First-principles data

boron interstitial near the heterointerface of an amorphous HfO<sub>2</sub> film on amorphous In<sub>3</sub>GaZn<sub>2</sub>O<sub>8</sub>, 0.7 Å into the amorphous HfO2 from interface 2, Fermi level at the VBM of amorphous In3GaZn2O8, against α-rhombohedral B / r2SCAN (remark: one site in one model; not checked against measurements) / formation energy (q = +3) -7.24 eV
GaAs(110), with one OH on each top Ga and one H on each top As, recoil ejection of OH from the surface, kick along the outward normal to the group OH as a whole, which has 1 O-Ga bond to the surface and whose O lies 0.49 Å below the highest atom, 1.35 nm² cell at 0 K, one trajectory after a recoil of 4.743 eV / r²SCAN molecular dynamics / maximum atomic displacement in the slab as the OH clears the surface 0.75 Å
SiH<sub>2</sub>(SiH<sub>3</sub>)-SiH<sub>3</sub> + HO<sub>2</sub>⁻ reaction in water (Si–Si bond oxidation, silicon cluster model), 4 further explicit waters, etchant at 1 mol/L, multistep oxidation / ωB97M-V/C-PCM//B3LYP-D4 (remark: this method missed its lab check) / ΔG‡ at 25 °C (maximum rise in G from the reactants or any prior minimum) 48.3 kJ mol⁻¹ / decadic logarithm of the Eyring–Polanyi rate per bond in s⁻¹ at 25 °C with etchant at 1 mol dm⁻³ 4.3
amorphous Si<sub>2</sub>N<sub>2</sub>O surface with 1.7 NH<sub>2</sub>/nm², 3.4 OH/nm² and 3.4 NH/nm², etch step (*N)(*O)2SiF + HF(g) → (*N)(*O)SiF2 + *OH (HF breaking the Si-O back bond), at the Si that starts bonded to F at 1.59, O at 1.62, O at 1.62 and N at 1.70 Å, whose 1.62 Å bond breaks, 1.18 nm² cell / HSE06-D3(BJ)//r²SCAN+rVV10 (remark: its edge-sharing tetrahedra may be unusually reactive; one patch of a glass that a learned potential made; one site of one small amorphous model; the surface is metastable, as it has a lower form) / calculated E<sub>g</sub> of the thin slab with adsorbed products, surface states included 5.28 eV
amorphous InGaZnO4 (cooled at 3 K/ps), In atom (bonded to 5 O at 2.04 to 2.52 Å), defect-free, quenched sample 6 / LAK on r²SCAN geometries (remark: such values missed their lab check, which had only other elements; a learned potential made the glass) / C_Q(¹¹⁵In) -258 MHz
amorphous SiO<sub>2</sub> (4.1 F nm⁻²), etch step (*O)SiF3 + Cl(g) → *O• + SiClF3(g) (Cl• breaking the last Si-O back bond, from the Si side; once the site has reacted with 1 HF), at a site where one Si atom starts bonded to F at 1.56, F at 1.56, F at 1.57, O at 1.60 Å, 1.45 nm² cell / transition-state theory on ωB97M-V//r²SCAN+rVV10 with a CCSD(T) cluster correction (remark: this method missed its lab check on barriers; one patch of a glass that a learned potential made; one site of one small amorphous model; semilocal DFT tends to lower or remove radicals' barriers; the products lie above the transition state; the surface is metastable, as it has a lower form; without the halogen atom's spin-orbit coupling) / log10 r (r in s⁻¹ per free site) from the gas phase at 1 Torr, 25 °C -19.9 / log10 r (r in s⁻¹ per free site) from the gas phase at 1 Torr, 250 °C -9.7 / log10 r (r in s⁻¹ per free site) from the gas phase at 1 Torr, 600 °C -4.2
a single Cr adatom at an A step (with a square microfacet) of Al(111) / transition-state theory on r²SCAN+rVV10 (remark: this method missed its lab check on barriers) / per-path rate constant for hopping along the foot of the step at 25 °C 1.4e+06 s⁻¹ / per-path rate constant for hopping along the foot of the step at 100 °C 2.8e+07 s⁻¹ / per-path rate constant for hopping along the foot of the step at 250 °C 8.4e+08 s⁻¹ / per-path rate constant for hopping along the foot of the step at 400 °C 5.6e+09 s⁻¹
Co (#194), freestanding (11-20) thin film (t = 1.84 nm), 15 atomic layers, 300 K, current along [0001] / r²SCAN on rescaled PBEsol geometries (remark: not checked against measurements; a lower magnetic state may have been missed) / width-normalized ballistic conductance at ΔE<sub>F</sub> = -0.2 eV 24.7 G₀/nm / width-normalized ballistic conductance at ΔE<sub>F</sub> = -0.1 eV 24.3 G₀/nm / width-normalized ballistic conductance at ΔE<sub>F</sub> = +0.1 eV 26.2 G₀/nm / width-normalized ballistic conductance at ΔE<sub>F</sub> = +0.2 eV 27.9 G₀/nm
β-Si<sub>3</sub>N<sub>4</sub>(0001) surface terminated with 6.0 NH<sub>2</sub> and 6.0 NH per nm², band of the symmetric N-H stretch of weakly hydrogen-bonded NH2 bonded to Hf and Si (the higher in wavenumber of 2 such; one mode per cell) at the reacting site after the step N-HfCl2(NH2)* + NH3 → N-HfCl(NH2)2* + HCl (earlier: HfCl4 binds at N-H and loses Cl as HCl, then NH3 replaces the grafted group's Cl with NH2, releasing HCl), 1.5 nm² cell / r²SCAN+rVV10 (remark: such values missed their lab check in r2SCAN+rVV10; the product may have lower forms; rough for a hydrogen-bonded group) / anharmonic frequency (Morse estimate) 3339 cm-1
the second transition state in the aqueous cleavage of the W-O bond of WO2(OH)-OWO2OH (a cluster model of WO3) by NH2OH (by its O), 3 further explicit waters, etchant at 1 mol/L, a path on which the metal first binds the new group; at this point: W-O breaks / ωB97M-V/SMD//B3LYP-D4 / q<sub>IAO</sub>(central W) 2.09 e / IAO charge on the leaving O -0.73 e
2H-AlN, W<sub>Al</sub> defect, charge -1, spin 2, about Cs symmetry, nucleus: Al with 4 N at 1.85 to 1.91 Å, 3.07 Å from the atom with the most spin / r²SCAN on HSE06 geometries (remark: sensitive to the k-mesh) / Voronoi spin population of the atom 0.013 electrons
clean NiSi(010) surface (indexed in Pnma with b as the shortest axis), C atom (bonded to 3 H and N; one of 4 alike) of intact adsorbed W(NtBu)2(NMe2)2, coverage 0.44 per nm² / PBEsol ΔSCF on r²SCAN+rVV10 geometries (remark: its lab check passed, but had no case like this; the thin slab distorts; the surface is metastable, as it has a lower form; partly dissociated, with a bond stretched by over 18%) / C 1s binding energy (referenced to the Fermi level, calibrated to one measured line) 285.44 eV
wurtzite GaN, S<sub>N</sub>–V<sub>N</sub> center, net spin 0 μB at charge +2 and 1 μB at charge +1 / r2SCAN (remark: the pair isn't bound at some charges; this method missed its lab check) / (2+/1+) defect level above the top of the valence band 1.74 eV / (2+/1+) defect level below the bottom of the conduction band 0.63 eV
the aqueous cleavage of the Ta-O bond of TaO(OH)2-OTaO(OH)2 (a cluster model of Ta2O5) by NH3, 3 further explicit waters, etchant at 1 mol/L, a path on which the metal first binds the new group / ωB97M-V/C-PCM//B3LYP-D4 (remark: this method missed its lab check; the metal has fewer neighbors than in many solids, so may react far more easily than its film; the metal may hold too few waters; ωB97M-V's barriers on metals are below measured ones; forms with a further bridge, which can be much lower, were left out) / Gibbs free energy barrier at 25 °C (largest rise from the reactants or any preceding minimum, including off-path minima) 86.2 kJ mol⁻¹
H_i near a-SiO<sub>2</sub> on β-Ga<sub>2</sub>O<sub>3</sub>(010), 3.4 Å into the amorphous SiO2 from interface 1, bonded to 1 O at charge +1, bonded to 1 Si at charge -1 / r2SCAN (remark: one site in one model; a metastable level in HSE06; its depth differs with its charge; the same calculation in HSE06 missed its lab check) / E(0/-1) − E<sub>V</sub>(β-Ga<sub>2</sub>O<sub>3</sub>) 1.69 eV
rutile TiO<sub>2</sub>, Rh<sub>Ti</sub> defect, charge +1, spin 1, about Cs symmetry, nucleus: Rh with 6 O at 1.82 to 1.99 Å, part of the defect and with the most spin / HSE06 (remark: transition-metal guests' couplings missed their lab check; the orbital term is left out, and may be large) / smallest-magnitude principal value of the ¹⁰³Rh hyperfine tensor 17.0 MHz / middle-magnitude eigenvalue of the ¹⁰³Rh hyperfine tensor A 45.8 MHz / principal component of the ¹⁰³Rh A tensor largest in absolute value 50.1 MHz / core-polarization contribution to the ¹⁰³Rh Fermi-contact hyperfine term 12.2 MHz
amorphous indium-zinc oxide (2:1 In:Zn), O atom (bonded to 4 Zn; 3.52 Å from the defect) at an O vacancy (charge +2; the missing O was bonded to 1 In and 3 Zn; nearest metals Zn at 1.9 Å, Zn at 2.3 Å, Zn at 2.4 Å, In at 2.5 Å and In at 3.3 Å) / r2SCAN (remark: not checked against measurements; a learned potential made the glass; without the cell's charged background, about 0.2 eV higher per unit of positive charge; with the core hole its sign may differ) / O 1s binding energy shift in the initial-state approximation, relative to the O mean in the pristine film 0.28 eV / O 1s binding energy shift in the initial-state approximation, relative to the same atom without the defect 0.40 eV
Pb-substituted SiGe (F-43m, 1.56% Pb occupancy on the Ge site, 3.7×10²⁰ cm⁻³), ordered alloy, periodic array of neutral dopants, at the undoped r2SCAN lattice, no spin-orbit coupling / LAK on r²SCAN geometries (remark: not checked against measurements) / L-valley energy relative to the conduction band minimum in the undoped host 0.451 eV / doping-induced shift of the L valley relative to the conduction band edge -0.022 eV
*CH<sub>3</sub>CH → *CH<sub>2</sub>CH + *H on NiAl(100) (Al-terminated) / RPBE//rev-vdW-DF2 (remark: not checked against measurements) / energy change of the surface reaction, each species adsorbed on its own 0.06 eV
WO3 (P21/c), Ba on W's site / r²SCAN with HSE06 band edges (remark: a further charge may be stable) / q<sub>max</sub> (stable charge states) 0.00 e / minimum stable charge q<sub>min</sub> -4 e
splitting of an acac ligand from adsorbed Rh(acac)3, giving adsorbed Rh(acac)2 and co-adsorbed acac, on the rhodium (111) surface precovered with 3.2 C<sub>2</sub>H<sub>5</sub> per square nanometre, 1.57 nm² cell, acac: acetylacetonate / optB88-vdW//rev-vdW-DF2 (remark: the same calculation in rev-vdW-DF2 missed its lab check on clean surfaces' barriers; DFT didn't follow the whole path; the clean surface's value is doubtful) / transition-state energy relative to that on the clean surface, both referenced to the gas phase 1.43 eV
dissociative electron attachment to gas-phase ZrCl<sub>3</sub>(NiPr<sub>2</sub>) yielding Cl⁻ and ZrCl<sub>2</sub>(NiPr<sub>2</sub>) / B2GP-PLYP-D3(BJ)//ωB97X-D3(BJ) (remark: not checked against measurements) / reaction threshold energy from thermochemistry at 0 K 1.67 eV
a single Al adatom on Cu(110) under 3% of biaxial compression / transition-state theory on PBEsol with r²SCAN+rVV10's prefactor (remark: not checked against measurements; the adatom is metastable, as it's lower once it enters or rearranges the surface; the prefactor is assumed, and may be tenfold off; only a scale, as the barrier is under 3 kT) / adatom-surface atom exchange rate per path at 400 °C 5.7e+11 s⁻¹
(0001)-oriented α-Al<sub>2</sub>O<sub>3</sub> with a hydroxylated surface (15.3 bridging OH sites/nm²), band of the antisymmetric C-H stretch of CH3 bonded to Si (6 modes per cell) at the reacting site before the step O-SiMe3* + TiCl4 → O-TiCl3* + SiMe3Cl (earlier: SiMe3(NMe2) binds at O-H and loses NMe2 as HNMe2), 1.4 nm² cell / PBEsol (remark: such values missed their lab check in r2SCAN+rVV10) / intensity-weighted centroid of the harmonic frequencies 3024 cm-1
amorphous indium-zinc oxide (5:1 In:Zn), O atom (bonded to 4 In; 3.18 Å from the defect) at an O vacancy (charge +2; the missing O was bonded to 1 In and 2 Zn; nearest metals In at 2.2 Å, Zn at 2.3 Å, Zn at 2.5 Å, In at 3.2 Å and In at 3.7 Å) / r2SCAN (remark: such values missed their lab check; a learned potential made the glass) / C_Q(¹⁷O) -2.15 MHz / electric-field-gradient (EFG) asymmetry η 0.47
amorphous In-Zn oxide (In:Zn = 1:3), O atom (bonded to 2 In and 3 Zn; to 1 In and 3 Zn without the defect; 3.27 Å from the defect) at an O vacancy (charge +2; the missing O was bonded to 1 In and 2 Zn; nearest metals Zn at 2.2 Å, In at 2.2 Å, Zn at 2.2 Å, Zn at 2.5 Å and Zn at 2.8 Å) / LAK on r²SCAN geometries (remark: such values missed their lab check; a learned potential made the glass; the sign means little, as η is near 1) / C_Q(¹⁷O) -2.08 MHz
a bilayer of PtSSe (S-Pt-Se from the bottom) on ZrS2 in AbC AbC stacking, sites lettered from the bottom, anions in capitals, strained to a common lattice / LDA (remark: not checked against measurements) / d<sub>int</sub> (distance between the layers' facing atomic planes) 2.583 Å / Δφ (electrostatic potential in vacuum, above minus below) 534.8 mV / rigid-layer shear mode frequency 27.4 cm-1 / ω<sub>LBM</sub> (rigid layers) 40.8 cm-1
gallium vacancy near the interface of Al<sub>2</sub>SiO<sub>5</sub> with the (0001) surface of GaN, 4.1 Å into the GaN from interface 2, the N face, (000-1), of GaN against Al2SiO5, at a site bonded to 4 N / HSE06 (remark: one site in one model; the defect moves or rebonds away from this site; not converged with the cell's size; this method missed its lab check) / +3/+2 CTL relative to the GaN VBM 1.04 eV / (+3/+2) charge transition level below the CBM of GaN 2.17 eV / Fermi level above the amorphous Al<sub>2</sub>SiO<sub>5</sub> VBM at which charge states +3 and +2 have equal formation energy 1.99 eV / (+3/+2) charge transition level below the CBM of amorphous Al<sub>2</sub>SiO<sub>5</sub> 3.72 eV / +2/0 CTL relative to the GaN VBM 1.16 eV / (+2/0) charge transition level below the CBM of GaN 2.05 eV
adsorbed Ag monomer on Mo(110) stretched biaxially by 3% / transition-state theory on RPBE with r²SCAN+rVV10's prefactor (remark: not checked against measurements) / hop frequency per pathway in the easiest direction at 25 °C 2.5e+09 s⁻¹ / hop frequency per pathway in the easiest direction at 100 °C 7.4e+09 s⁻¹ / hop frequency per pathway in the easiest direction at 250 °C 2.6e+10 s⁻¹
gaseous Ru(NH2)3, name: triamidoruthenium / binary-encounter-Bethe (BEB) theory on Hartree-Fock orbitals with an ωB97M-V threshold (remark: not checked against measurements) / k<sub>iz</sub> (Maxwellian, T<sub>e</sub> = 2 eV) 5.8e-16 m³/s / k<sub>iz</sub> (Maxwellian, T<sub>e</sub> = 3 eV) 3.8e-15 m³/s
Ge (Fd-3m), W on Ge's site at the 30° Shockley partial, Burgers vector 1/6⟨112⟩, line along ⟨110⟩, glide plane (111), core structure: glide set, with its core atoms paired along the line, one defect per 16.1 Å of line / r2SCAN (remark: this method missed its lab check in Si) / dislocation binding energy of the defect with charge 0, positive if attractive 0.26 eV
reaction [As(C<sub>2</sub>O<sub>4</sub>)(OH)] + H<sub>2</sub>O ⇌ [As(C<sub>2</sub>O<sub>4</sub>)(OH)<sub>2</sub>]⁻ + H⁺ in aqueous solution, ligand, in any protonation state: oxalate / r²SCAN-D4/SMD//B3LYP-D4 with no outer waters and a literature proton hydration energy (remark: the same calculation in ωB97M-V/SMD missed its lab check; the method's mean absolute error on like measurements is 4.0 log units) / acid ionization constant (pK_a) at 25 °C 2.0